Calculated properties

r2SCAN meta-GGA predicts that TiZn6Al [Cmmm] has a K_0 of 96 GPa. r2SCAN meta-GGA gives ScHf2Co4Si4 [Immm] a K_0 of 176 GPa. r2SCAN meta-GGA predicts that Y3ScCu4 [P4/mmm] has a K_0 of 79 GPa. r2SCAN meta-GGA predicts that Y2CuZn [Fm-3m] has a K_0 of 69 GPa. r2SCAN meta-GGA gives Ag2Mg2SeO6 [C2/m] a K_0 of 86 GPa. r2SCAN meta-GGA gives LaY2ZrN4 [P2/m] a K_0 of 177 GPa. r2SCAN meta-GGA predicts that LaAcO2(O2) [Cm] has a K_0 of 121 GPa. r2SCAN meta-GGA gives NbNi2P2 [P-3m1] a K_0 of 194 GPa. r2SCAN meta-GGA predicts that La6In2CN [Fm-3m] has a K_0 of 64 GPa. r2SCAN meta-GGA predicts that Ca3Ti2O7 [Imm2] has a K_0 of 134 GPa. r2SCAN meta-GGA gives Ca2InRuO6 [C2/m] a K_0 of 165 GPa. r2SCAN meta-GGA gives ScFeAl [Amm2] a K_0 of 103 GPa. r2SCAN meta-GGA gives Sr4Ir2Zn3 [C2/m] a K_0 of 36 GPa. r2SCAN meta-GGA gives Y6C3Te [P21/m] a K_0 of 76 GPa. r2SCAN meta-GGA predicts that NaCuPO4 [P21/c] has a K_0 of 88 GPa. r2SCAN meta-GGA predicts that AgTaO2F2 [P21/m] has a K_0 of 69 GPa.